Simulation summary

formula; symmetry; method; formation energy from the elements [eV per atom]
MgZnSc4N4F4; F-43m, #216; PBE; -2.09